Task: estimate the r2SCAN+rVV10 result for Au2N4TeSe (P1) (remark: doubtful: it includes the strain energy of another functional's geometry).
Answer: ΔHf -0.02 eV atom⁻¹